Computed values

Crystal, Symmetry, Case, Theory, Remark, Result
transition state of the gas-phase abstraction Ru(cymene)(tmm) + OH → Ru(cyclo[C(CH(CH2)(CH3))CHCHC(CH3)CHCH])(tmm) + H2O, -, "doublet path; cymene: p-cymene, tmm: trimethylenemethane", ωB97X-D3(BJ), -, breaking C–H bond length 1.22 Å; Mayer bond order (MBO) of the C–H bond being broken 0.68; forming O–H bond length 1.31 Å; Mayer bond order of the forming O-H bond 0.39
"O_i defect in amorphous Ga-Zn oxide, cation ratio Ga:Zn = 5:1", -, "at a site where it rests at charge 0 as a peroxide ion, with O bonded to Ga at 1.89 Å, and O bonded to Ga at 1.93 Å, Ga at 1.96 Å", HISS, "a learned potential made the glass; not checked against measurements, and a related check on crystals missed; one site in one model", trap depth Ec − Et (0/−2) 1.74 eV; trap level Et − Ev (0/−2) 2.64 eV
gas-phase protolysis Rh(C2H4)2(acac) + CH3OH → Rh(C2H4)2(CH3O) + Hacac, -, "Hacac: acetylacetone (enol), acac: acetylacetonate", ωB97M-V//ωB97X-D3(BJ), this method missed its lab check on transition metals' reaction enthalpies, "enthalpy of reaction at 298 K 134.5 kJ/mol; ΔrG(100 °C, 1 bar) 121.0 kJ/mol; ΔrG(200 °C, 1 bar) 117.3 kJ/mol; ΔrG(300 °C, 1 bar) 113.6 kJ/mol; ΔrG(400 °C, 1 bar) 109.9 kJ/mol"
a-In-Ga-O (cation ratio In:Ga = 3:1), -, "O atom (bonded to 2 In and 1 Ga; 3.05 Å from the defect) at an O vacancy holding one H (charge +1; as H on metal; the missing O was bonded to 3 In and 1 Ga; nearest metals Ga at 1.8 Å, In at 2.3 Å, In at 2.4 Å, In at 2.8 Å and In at 3.7 Å)", HSE06 on r2SCAN geometries, such values missed their lab check; a learned potential made the glass, nuclear quadrupole coupling constant C_Q of ¹⁷O 5.05 MHz
fcc Rh(111) / δ-Ni2Si(010) junction, -, "from bottom to top, interface supercell of 11:2 surface cells, strain no more than 1.7%, close-packed rows 1° off those of the crystal before", r2SCAN, an idealized interface, "interplanar distance across the Rh/Ni2Si interface (Rh lower, Ni2Si upper) 2.09 Å; d_min(Rh–Si) across the lower Rh/upper Ni2Si interface 2.34 Å; d_min(Rh–Ni) across the lower Rh/upper Ni2Si interface 2.42 Å"
Mo at the (11-22)[1-100] symmetric tilt grain boundary in hcp Ru, -, one solute atom per 0.95 nm², r2SCAN, only its sign was checked against measurements; the host has moments that may be an artifact, "solute-induced change in the work of separation per solute atom in the Rice-Wang model, lowest-energy site on either fracture surface (negative = embrittling) -0.12 eV; W_sep(segregated) − W_sep(clean), solute at the lowest-energy site on either fracture surface -0.02 J m-2"
wurtzite GaN, P63mc, "Pd_Ga defect, total spin moment of 3 μB in the 0 charge state and 2 μB in the -1 charge state", HISS, such values missed their lab check, photoluminescence linewidth at 0 K for recombination of a conduction-band electron with the defect in charge state 0 0.43 eV; emission FWHM at 0 K for hole capture in charge state -1 0.40 eV
elementary step CH3NCC(CH2)O* → CH3NC* + CH2CO* on Ni-terminated δ-phase Ni2Si(100) (b < a < c setting), -, -, RPBE//rev-vdW-DF2, not checked against measurements, energy of reaction with all species adsorbed separately -0.29 eV
Li single atom + V_S(top) in free-standing GaS monolayer, -, -, RPBE on r2SCAN+rVV10 geometries, the same calculation in r2SCAN+rVV10 missed its lab check; a site away from the opening is lower, "Eb at the lowest-energy site, relative to the free atom (positive = bound) 1.91 eV; energy at the most stable site relative to an adatom on the pristine sheet -0.96 eV"
amorphous In-Ga-Zn-O (In:Ga:Zn = 1:1:2), -, "In atom (with a share of the trapped electrons; neighbours O at 2.16, 2.19 and 2.20 Å; nearest metal Zn at 2.75 Å; 3.31 Å from the defect) at interstitial H (charge -1; as a hydroxyl; nearest metals Zn at 2.4 Å, Zn at 2.5 Å, Zn at 2.6 Å, In at 2.8 Å and Zn at 3.1 Å)", r2SCAN, "not checked against measurements; a learned potential made the glass; it may ionize in a larger cell; metals trap two of the electrons, and in HSE06 such forms are almost never as stable as charge +1; without the cell's charged background, about 0.2 eV higher per unit of positive charge; with the core hole its sign may differ", initial-state In 1s core-level binding energy shift relative to the In average in the defect-free film -0.22 eV; change in the atom's initial-state In 1s binding energy on introducing the defect -0.27 eV
gaseous ZrCp(NMe2)2, -, name: (cyclopentadienyl)bis(dimethylamido)zirconium, B2GP-PLYP-D3(BJ)//ωB97X-D3(BJ), not checked against measurements; a ground state's spin is unsure; more diffuse functions might bind the anion more; the ion is at best metastable, adiabatic EA 0.12 eV; anion VDE 0.18 eV
interstitial H2O (molecular or as 2 OH) in low-density amorphous InGaZnO4 (ρ = 5.24 g/cm³), -, "at a site beside a void where it rests at charge 0 as two hydroxyls, with O bonded to Zn at 2.10 Å, Zn at 2.25 Å, In at 2.26 Å, and O bonded to Ga at 1.93 Å, Zn at 1.95 Å, Fermi level at the conduction band minimum, against water vapour", DD-PBE0, "a learned potential made the glass; not checked against measurements, and a related check on crystals missed; without dispersion; one site in one model", "defect formation energy, q = 0 -0.90 eV"
CH2CC/IrAl(110) with mixed Al/Ir termination, -, -, rev-vdW-DF2, -, "shortest C–Ir bond length between adsorbate and surface 1.94 Å; shortest C–Al bond length between adsorbate and surface 2.24 Å; r_max(C–C), adsorbate-internal bonds 1.42 Å; d_C–H of the adsorbed species 1.09 Å"
interstitial Y in amorphous Ta4N5, -, "initially placed in the largest voids and relaxed, averaged over sites", PBEsol on r2SCAN geometries, the same calculation in r2SCAN missed its lab check; a learned potential made the glass; the glass settled further at some sites; single hops understate the barrier to diffusion, "lowest barrier for a single hop 2.16 eV; solution energy at the saddle point of the lowest-barrier hop, relative to bulk Y -0.13 eV"
hydrogenated amorphous silicon carbonitride (SiCN:H) with 39% H (modelled as Si36N22C28H54), -, "reaction Si-N + NH3 → Si-NH2 + H-N of one molecule with one Si-N bond, at one 1.77 Å bond picked as typical, with the attacked Si bonded to 1 N and 3 C, and the leaving N to 3 Si at angles of 113° and 119° to the bond, in the product", r2SCAN+rVV10, the glass is a bond-switching model, distance between the attacked Si and the leaving N 3.36 Å; distance from the molecule-derived N to the attacked Si site 1.78 Å; separation between the incoming molecule's N and the transferred H 1.63 Å; distance of the transferred hydrogen atom from the leaving nitrogen atom 1.05 Å
the gas-phase dissociation thd⁻ → (CH3)3CC(O)CHCO + tBu⁻, -, "parent molecule: the neutral radical of the 2,2,6,6-tetramethyl-3,5-heptanedionato ligand", ωB97M-V//ωB97X-D3(BJ), not checked against measurements, dissociation energy at 0 K 3.82 eV
amorphous In-Ga-Zn oxide (In:Ga:Zn = 1:2:1), -, "In atom (with a share of the trapped electrons; neighbours O at 2.14, 2.17, 2.28, 2.37 and 2.40 Å; nearest metal In at 2.81 Å; 2.97 Å from the defect) at interstitial H (charge -1; as a hydroxyl; nearest metals Zn at 2.3 Å, Zn at 2.4 Å, Ga at 2.5 Å, In at 2.7 Å and In at 3.0 Å)", LAK ΔSCF on r2SCAN geometries, "not checked against measurements; a learned potential made the glass; metals trap two of the electrons, and in HSE06 such forms are almost never as stable as charge +1; without the cell's charged background, about 0.2 eV higher per unit of positive charge", "In 3d chemical shift in binding energy, referenced to the average of all In sites in the defect-free film -0.57 eV"
dissociation of adsorbed SiHCH3 into adsorbed CH3 and SiH on Si-terminated ZrSi2(021) (lattice parameters c < a < b), -, -, optB88-vdW//rev-vdW-DF2, not checked against measurements, energy of reaction with all species adsorbed separately -0.37 eV
amorphous phase of ZrSiO4, -, "reaction Si-O + H2O → Si-OH + H-O of one molecule with one Si-O bond, scission of one typical 1.67 Å bond, first shell of attacked Si: 4 O, of departing O: 1 Si + 2 Zr, O-centered angles involving this bond 126° and 129°", transition-state theory on r2SCAN+rVV10, "not checked against measurements; a learned potential made the glass; other bonds change too; includes the molecule's move from another atom, where it may react more easily; the attacked bond doesn't fully break; no tunnelling or back reaction", decadic logarithm of the kinetic prefactor in s⁻¹ with the zero-point vibrational term at 25 °C 15.2; decadic logarithm of the kinetic prefactor in s⁻¹ with the zero-point vibrational term at 400 °C 14.2; decadic logarithm of the kinetic prefactor in s⁻¹ with the zero-point vibrational term at 900 °C 14.0
Si–O bond cleavage in Si(OH)3-OSi(OH)3 (SiO2 cluster model) by acetic acid in aqueous solution, -, "associative pathway, 3 additional explicit waters, etchant concentration 1 mol/L", PBE0-D3(BJ)/SMD//B3LYP-D4, this method missed its lab check; the change with temperature is unreliable, common logarithm of the transition-state theory (TST) rate per bond per second in 1 molar etchant at 80 °C 0.4
V_O defect in the vicinity of the interface between HfO2/SiO2 and Si0.75Ge0.25(001) coherently strained to Si, -, "0.1 Å into the amorphous SiO2 from interface 1, the upper (001) face of Si0.75Ge0.25 against SiO2, at a site bonded to 2 Si", HSE06, one site in one model; this method missed its lab check, "one third of the trace of the 29Si hyperfine tensor A, atom with the most spin, charge state -1 -416.2 MHz"
AlN(10-10) surface with each top-layer Al capped by one NH2 and each top-layer N by one H, -, "band of the symmetric C-H stretch of CH3 bonded to N (5 modes per cell) at the reacting site after the step N-H* + Hf(NMe2)4 → N-Hf(NMe2)3* + HNMe2, supercell cross-section 0.9 nm²", r2SCAN+rVV10, not checked against measurements; noisy force constants; the product may have lower forms, "infrared intensity I⊥ (per cell, field perpendicular to the surface plane) 78 km/mol"
polar orthorhombic (Pca21) ZrO2 with Ce on 6.25% of the cation sites, -, "(111) film at -3% biaxial strain, one quasi-random Zr30Ce2O64 cell, uniform polarization reversal with the polar and spacer layers swapping roles", LDA, not checked against measurements, "switching barrier Eb 7.9 meV per formula unit; energy difference between the reversed and initial states at fixed dopant positions 0.0 meV per formula unit; ½ΔP on switching, c-axis component 56.2 μC/cm²"
Cp adsorbed on Ni/Si-terminated NiSi(111) precovered with 13.0 Si per nm², -, cell cross-section 1.16 nm^2, RPBE//rev-vdW-DF2, the same calculation in rev-vdW-DF2 missed its lab check on clean surfaces, formation energy referenced to gas-phase CH4 and H2 6.79 eV; adsorption energy relative to that on the clean surface (positive = destabilized) 0.86 eV